Calculated properties

## bare anatase TiO2(101), etch step *OH + *OH → *O + H2O(g) (H2O forming from OH and a neighbouring OH; once the site has reacted with 2 HBr), 1.16 nm² cell
HSE06-D3(BJ)//r2SCAN+rVV10 results
remark: not checked against measurements; the initial surface may have a lower form
reaction energy (products separated): 1.23 eV
energy of reaction to the adsorbed products, before desorption: 0.51 eV

## otherwise clean GaAs(110), reaction Cl* + H* → HCl(g) (recombinative desorption) at two top atoms that face each other across a trough (Ga-Cl and As-H), 1.35 nm² cell
rev-vdW-DF2//r2SCAN+rVV10 results
remark: not checked against measurements
E$_{rxn}$ to fully separated products: 0.93 eV

## clean Si(001)-2×1, reaction In (adatom) + Si (top layer) → In (top layer) + Si (adatom) (an adatom's exchange into the top layer), 2.36 nm² cell
rev-vdW-DF2//r2SCAN+rVV10 results
remark: not checked against measurements; its electronic state is in doubt
reaction energy, E(products) − E(reactants): 1.02 eV

## dissociation of adsorbed SiCl$_{4}$ into adsorbed SiCl$_{3}$ and adsorbed Cl on Ni-terminated δ-Ni$_{2}$Si(100), axes ordered b < a < c, at a SiCl precoverage of 3.8 nm⁻², slab cell with a surface area of 1.05 nm²
optB88-vdW//rev-vdW-DF2 results
remark: not checked against measurements
ΔE$_{r}$ (each adsorbed species calculated separately): -0.95 eV

## the reaction HCOOH* → COOH* + H* on Mo(110) precovered with 2.7 CH2CHCH2 per nm², 1.12 nm² cell
RPBE//rev-vdW-DF2 results
remark: not checked against measurements
ΔE$_{r}$ (each adsorbed species calculated separately): -0.70 eV

## NH$_{3}$* + I* → NH$_{2}$* + HI* over the Mo/Si-terminated (110) face of tetragonal MoSi$_{2}$
RPBE//rev-vdW-DF2 results
remark: not checked against measurements
ΔE$_{r}$ (each adsorbed species calculated separately): 1.40 eV

## reaction Ta(CH3C(CH2)(CH3)N)* → Ta* + CH3C(CH2)(CH3)N* on Si-terminated TaSi2(10-12) precovered with 15.7 Si per nm², slab cell with a surface area of 1.53 nm²
rev-vdW-DF2 results
remark: this method puts whole depositions too far uphill; the surface itself rearranges; the layer rearranges into a lower form than its reference; an adsorbed state may be short-lived; the layer has a lower arrangement that the search missed; the layer is metastable
ΔE$_{r}$ (each adsorbed species calculated separately): 0.29 eV

## reaction HfCp2NCl* → HfCp2Cl* + N* on Hf/N-terminated HfN(100)
rev-vdW-DF2 results
remark: this method puts whole depositions too far uphill
ΔE$_{r}$ (each adsorbed species calculated separately): 1.75 eV

## reaction Ru(CH2CHCHCH2)(PhEt)* + O* → Ru(CH2CHCHCH2)* + cyclo[C(CH2CH3)(O)CHCHCHCHCH]* on Ru(0001), PhEt: ethylbenzene
rev-vdW-DF2 results
remark: this method puts whole depositions too far uphill; a bond is so stretched that an adsorbate may be little more than its pieces
ΔE$_{r}$ (each adsorbed species calculated separately): 0.50 eV

## bond-breaking step N$_{2}$O* → NO* + nitrogen adatom on iridium (111) with a preadsorbed CH$_{2}$CHCH$_{2}$ density of 2.9 nm⁻², slab cell with a surface area of 1.03 nm²
r2SCAN+rVV10//rev-vdW-DF2 results
remark: not checked against measurements
ΔE$_{r}$ (each adsorbed species calculated separately): -1.18 eV

## surface step CH$_{2}$CHCH$_{2}$* → CH$_{2}$CHCH* + H* on the Si-terminated (011) facet of MnP-structured RhSi (axis convention b < a < c) at 10.1 Si/nm² precoverage, slab cell with a surface area of 1.58 nm²
r2SCAN+rVV10//rev-vdW-DF2 results
remark: not checked against measurements; the surface itself rearranges; an adsorbed state may be short-lived; the search may have missed a lower arrangement of the layer
ΔE$_{r}$ (each adsorbed species calculated separately): -0.31 eV

## α-cristobalite SiO$_{2}$(101) surface with 4.9 single silanol groups/nm², reaction O-Ga(NMe2)2* + NH3 → O-Ga(NH2)(NMe2)* + HNMe2 (co-reactant's ligand exchange; following O-H* + Ga(NMe2)3 → O-Ga(NMe2)2* + HNMe2; the grafted Ga is bonded to one O and one OH of the surface), A$_{cell}$ = 1.63 nm²
HSE06-D3(BJ)//r2SCAN+rVV10 results
remark: not checked against measurements
ΔE from infinitely separated reactants to infinitely separated products: 0.45 eV
reaction energy from separated reactants to separated products at the most favorable site found: -0.01 eV
relative energy of the adsorbed product state before desorption (separated reactants = 0): -0.93 eV
energy of desorption of the volatile reaction product: 1.37 eV

## the reaction Si3H8* → SiH3SiH2* + SiH3* on Co/Si-terminated CoSi(100) precovered with 4.3 PF3 per nm², 1.17 nm² cell
r2SCAN+rVV10//rev-vdW-DF2 results
remark: not checked against measurements; the slab's lower magnetic state isn't used
ΔE$_{r}$ (each adsorbed species calculated separately): -1.00 eV

## hydrogenated amorphous carbon (a-C:H) with 36% H (modelled as C96H54), reaction C=C + HBr → C(Br)-CH of one molecule with one C=C bond, at one 1.34 Å bond picked as typical, with the attacked C bonded to 1 H and 2 C, and the double bond's other C to 3 C at angles of 113° and 127° to the bond
PBE0-D3(BJ) on r2SCAN+rVV10 geometries results
remark: the same calculation in r2SCAN+rVV10 missed its lab check on reaction energies; the glass is a bond-switching model
E(product) − E(empty glass) − E(free molecule): 0.41 eV

## a-Hf$_{2}$Si$_{2}$O$_{5}$N$_{2}$, reaction Hf-N + H2 → Hf-H + H-N of one molecule with one Hf-N bond, single typical site: bond length 2.41 Å, Hf under attack with 5 O and 3 N neighbors, departing N with 2 Si and 2 Hf neighbors and angles to the bond of 90°, 97° and 129°
r2SCAN on r2SCAN+rVV10 geometries results
remark: the same calculation in r2SCAN+rVV10 missed its lab check on reaction energies; a learned potential made the glass; other bonds change too; the search is unsure in glasses with a metal; the attacked bond doesn't fully break; the search may have missed a lower form; the product is barely a minimum
E(product) − E(empty glass) − E(free molecule): 2.48 eV

## clean IrO$_{2}$(110) slab, etch step *OH + *OH → *O + H2O(g) (H2O forming from OH and a neighbouring OH; once the site has reacted with 2 HF), 1.20 nm² slab cell
RPBE//r2SCAN+rVV10 results
remark: not checked against measurements; its electronic state is in doubt; other bonds change too; the initial surface may have a lower form
ΔE$_{r}$ for forming the adsorbed products, before they desorb: 1.18 eV

## LiF(100), ligand transfer F* + SiHCl(CH3)2 → H* + SiFCl(CH3)2, which hands H to a top Li atom (originally bonded to 5 F), 1.18 nm² cell
rev-vdW-DF2//r2SCAN+rVV10 results
remark: not checked against measurements; a surface atom is also pulled from its site; the product has a lower form
ΔE$_{r}$ from isolated reactants to desorbed products: 2.98 eV
energy to desorb the gaseous product: 0.69 eV

## amorphous GeO2, reaction Ge-O + CH3OH → Ge-OCH3 + H-O of one molecule with one Ge-O bond, at one 1.75 Å bond picked for a low transition state, with the attacked Ge bonded to 4 O, and the leaving O to 2 Ge at an angle of 113° to the bond
PBE0-D3(BJ) on r2SCAN+rVV10 geometries results
remark: the same calculation in r2SCAN+rVV10 missed its lab check on reaction energies; a learned potential made the glass; the attacked bond doesn't fully break
E(product) − E(empty glass) − E(free molecule): -0.50 eV

## SiH$_{2}$Cl$_{2}$* → SiH$_{2}$Cl* + Cl* over Si-terminated CoSi$_{2}$(111) in the presence of 3.6 CO per nm², slab cell with a surface area of 1.12 nm²
rev-vdW-DF2 results
remark: not checked against measurements
ΔE$_{r}$ (each adsorbed species calculated separately): -0.34 eV

## a-La$_{2}$Si$_{2}$O$_{7}$, reaction La-O + H2 → La-H + H-O of one molecule with one La-O bond, mean of representative bonds, n = 3
r2SCAN+rVV10 results
remark: this method missed its lab check on reaction energies; a learned potential made the glass; the search is unsure in glasses with a metal; many such bonds gave no path; at some sites the attacked bond doesn't fully break
E(product) − E(empty glass) − E(free molecule): 1.62 eV

## GaN(0001) at θ(Cl) = 0.75 ML with respect to top-layer Ga, etch step *GaCl2 + *N + HF(g) + H2O(g) → *GaCl2-F + *N-H + H2O(g), where F is shared with Ga (HF splitting its H-F bond over GaCl2 and N, with H2O as the proton's relay), 1.05 nm² slab cell
rev-vdW-DF2//r2SCAN+rVV10 results
remark: not checked against measurements; other bonds change too; the polar slab has an unscreened field; the product isn't quite the equation's
ΔE$_{r}$ from isolated reactants to desorbed products: 0.58 eV
reaction energy with products still adsorbed, relative to the separated reactants: -0.17 eV
energy to desorb the gaseous product: 0.75 eV

## reaction Al(iPr-amd)Cl* → Al(iPr-amd)* + Cl* on Al/Cu-terminated θ-CuAl2(101), iPr-amd: N,N'-diisopropylacetamidinate
optB88-vdW//rev-vdW-DF2 results
remark: this method puts whole depositions too far uphill
ΔE$_{r}$ (each adsorbed species calculated separately): 0.34 eV

## Al(C$_{2}$H$_{5}$)$_{3}$F* → Al(C$_{2}$H$_{5}$)$_{3}$* + F* on D0₂₃-ZrAl$_{3}$(110), Al-terminated
RPBE//rev-vdW-DF2 results
remark: this method puts whole depositions too far uphill
ΔE$_{r}$ (each adsorbed species calculated separately): 0.33 eV

## dissociation of adsorbed RuO(OH) into adsorbed RuO$_{2}$ and H on the Al/Ru-terminated RuAl(110) surface
r2SCAN+rVV10//rev-vdW-DF2 results
remark: this method puts whole depositions too far uphill; the slab's lower magnetic state isn't used
ΔE$_{r}$ (each adsorbed species calculated separately): -0.29 eV